Computed values

ZrS2IBr in P-1 by r2SCAN+rVV10 => electrons per atom (filled shells, Zr 4d) 2.7, electrons per atom (filled shells, S 3p) 4.2, band centre from the valence band top (filled shells, S 3p) -3.22 eV, electrons per atom (filled shells, I 5p) 5.3, band centre from the valence band top (filled shells, I 5p) -1.75 eV, electrons per atom (filled shells, Br 4p) 5.3
La2Zn4Ga3Sn in P-4m2, tetragonal by r2SCAN meta-GGA => electrons per atom (filled shells, La 5d) 2.4, band centre from the Fermi level (filled shells, La 5d) -2.38 eV, electrons per atom (filled shells, La 4f) 0.2, band centre from the Fermi level (filled shells, La 4f) -1.52 eV, electrons per atom (filled shells, Zn 3d) 9.9, band centre from the Fermi level (filled shells, Zn 3d) -7.66 eV
Rb2U(PO4)2 in P-3, trigonal by r2SCAN+U => electrons per atom (filled shells, Rb 4p) 6.0, band centre from the valence band top (filled shells, Rb 4p) -10.56 eV, electrons per atom (filled shells, U 6d) 1.4, band centre from the valence band top (filled shells, U 6d) -5.61 eV, electrons per atom (filled shells, U 5f) 2.7, band centre from the valence band top (filled shells, U 5f) -1.02 eV
Li4GeO4 in Cmcm by r2SCAN meta-GGA => electrons per atom (filled shells, Ge 4s) 0.5, band centre from the valence band top (filled shells, Ge 4s) -6.05 eV, electrons per atom (filled shells, Ge 4p) 1.0, band centre from the valence band top (filled shells, Ge 4p) -3.26 eV, electrons per atom (filled shells, O 2p) 5.2, band centre from the valence band top (filled shells, O 2p) -1.58 eV
Sn4AsTe2Se in P2/m, monoclinic by r2SCAN+rVV10 => electrons per atom (filled shells, Sn 5s) 1.8, band centre from the Fermi level (filled shells, Sn 5s) -6.27 eV, electrons per atom (filled shells, Sn 5p) 2.0, electrons per atom (filled shells, As 4s) 1.7, band centre from the Fermi level (filled shells, As 4s) -10.65 eV, electrons per atom (filled shells, As 4p) 3.6
La2Zn4AlGe3 in P-4m2 by r2SCAN meta-GGA => electrons per atom (filled shells, Al 3p) 2.5, band centre from the Fermi level (filled shells, Al 3p) -3.43 eV, electrons per atom (filled shells, Ge 4s) 1.5, band centre from the Fermi level (filled shells, Ge 4s) -9.27 eV, electrons per atom (filled shells, Ge 4p) 3.5, band centre from the Fermi level (filled shells, Ge 4p) -3.52 eV
ScIr3B in Pm-3m by r2SCAN meta-GGA => electrons per atom (filled shells, Sc 3d) 1.7, band centre from the Fermi level (filled shells, Sc 3d) -3.13 eV, electrons per atom (filled shells, Ir 5d) 7.9, band centre from the Fermi level (filled shells, Ir 5d) -3.52 eV, electrons per atom (filled shells, B 2p) 2.6, band centre from the Fermi level (filled shells, B 2p) -6.04 eV
ordered Zr0.5Ti0.5IrBi in Pm, monoclinic by r2SCAN meta-GGA => electrons per atom (filled shells, Bi 6s) 1.6, band centre from the valence band top (filled shells, Bi 6s) -11.60 eV, electrons per atom (filled shells, Bi 6p) 3.5, band centre from the valence band top (filled shells, Bi 6p) -3.50 eV
La3Cu2Ag2 in C2/m by r2SCAN meta-GGA => electrons per atom (filled shells, Ag 4d) 9.7, band centre from the Fermi level (filled shells, Ag 4d) -5.27 eV
SrAuScTe3 in P21/m, monoclinic by r2SCAN+rVV10 => electrons per atom (filled shells, Te 5p) 4.8, band centre from the valence band top (filled shells, Te 5p) -2.83 eV
ScZr2B6 in P6/mmm, hexagonal by r2SCAN meta-GGA => electrons per atom (filled shells, Sc 3d) 1.9, band centre from the Fermi level (filled shells, Sc 3d) -2.59 eV, electrons per atom (filled shells, Zr 4d) 2.9, band centre from the Fermi level (filled shells, Zr 4d) -3.04 eV, electrons per atom (filled shells, B 2p) 2.5, band centre from the Fermi level (filled shells, B 2p) -3.97 eV
C11H8Br2 in P21 by r2SCAN+rVV10 => electrons per atom (filled shells, C 2p) 3.1, electrons per atom (filled shells, H 1s) 0.7, band centre from the valence band top (filled shells, H 1s) -6.17 eV, electrons per atom (filled shells, Br 4p) 5.1, band centre from the valence band top (filled shells, Br 4p) -2.47 eV
Rb2WBr4F2 in C2/m by r2SCAN+U+rVV10 => electrons per atom (filled shells, Rb 4p) 6.0, band centre from the valence band top (filled shells, Rb 4p) -10.12 eV, electrons per atom (filled shells, W 5d) 3.7, band centre from the valence band top (filled shells, W 5d) -3.62 eV, electrons per atom (filled shells, Br 4p) 5.5, band centre from the valence band top (filled shells, Br 4p) -2.36 eV
Nb5Mo4Rh in P4/mmm by r2SCAN meta-GGA => electrons per atom (filled shells, Nb 4d) 4.1, band centre from the Fermi level (filled shells, Nb 4d) -2.41 eV, electrons per atom (filled shells, Mo 4d) 5.3, band centre from the Fermi level (filled shells, Mo 4d) -2.15 eV, electrons per atom (filled shells, Rh 4d) 8.2, band centre from the Fermi level (filled shells, Rh 4d) -3.36 eV
Nd5Fe2B6 in R-3m, rhombohedral by r2SCAN meta-GGA => electrons per atom (filled shells, Nd 5d) 2.3, band centre from the Fermi level (filled shells, Nd 5d) -1.66 eV, electrons per atom (filled shells, Fe 3d) 6.7, band centre from the Fermi level (filled shells, Fe 3d) -2.17 eV, electrons per atom (filled shells, B 2p) 2.4, band centre from the Fermi level (filled shells, B 2p) -4.31 eV
Ni14CuGa in Amm2, orthorhombic by r2SCAN meta-GGA => electrons per atom (filled shells, Ni 3d) 8.8, band centre from the Fermi level (filled shells, Ni 3d) -2.23 eV, electrons per atom (filled shells, Cu 3d) 9.7, band centre from the Fermi level (filled shells, Cu 3d) -3.26 eV, electrons per atom (filled shells, Ga 4s) 1.3, band centre from the Fermi level (filled shells, Ga 4s) -7.94 eV